Simulation summary

According to HSE, a neutral Te interstitial in Zn2SeTe (space group P3m1) (36-atom cell) has a largest shift of a host atom of 1.504 Å.
According to r²SCAN, a neutral vacant boron site (Va$_{\mathrm{B}}$) in tetragonal Mn$_{3}$B$_{2}$ (space group P4/mbm) (supercell size: 40 atoms) has a largest shift of a host atom of 0.070 Å.
According to r²SCAN, neutral interstitial hafnium (Hf$_{\mathrm{i}}$) in trigonal Hf$_{6}$PdAs$_{2}$ (space group P31m) (supercell size: 27 atoms) has a largest shift of a host atom of 4.205 Å.
At the r²SCAN+D3(BJ) level, neutral lithium in an interstitial position (Li$_{\mathrm{i}}$) in trigonal TiSn$_{3}$S$_{6}$Se$_{2}$ (space group P3m1) (supercell size: 36 atoms) shows a largest shift of a host atom of 0.292 Å.